- Pt2B (space group P63/mmc): HSE06 hybrid DFT electronic DOS in a window of about ±0.4 eV centered on the Fermi energy 0.417 states/eV per atom
- Ni3CuAl6 (space group P3m1): MGGAC electronic DOS in a window of about ±0.4 eV centered on the Fermi energy 0.216 states/eV per atom
- La3PdAl3Si2 (space group P31m), N_i⁰ defect, 27-atom cell: HISS electronic DOS in a window of about ±0.4 eV centered on the Fermi energy 0.321 states/eV per atom
- Sn2GeSi (space group P-6m2): BEEF-vdW electronic DOS in a window of about ±0.4 eV centered on the Fermi energy 0.059 states/eV per atom
- Ba2CaBiO6 (space group R-3): DFT (PBEsol) electronic DOS in a window of about ±0.4 eV centered on the Fermi energy 0.823 states/eV per atom
- BaSr4Zn (space group P4/mmm): HISS electronic DOS in a window of about ±0.4 eV centered on the Fermi energy 1.017 states/eV per atom
- Al4N3P (space group P3m1), Te_P defect, 1 in 4: r2SCAN meta-GGA electronic DOS in a window of about ±0.4 eV centered on the Fermi energy 0.080 states/eV per atom
- Y5Pt2Ag (space group I4/mcm): TASK electronic DOS in a window of about ±0.4 eV centered on the Fermi energy 0.858 states/eV per atom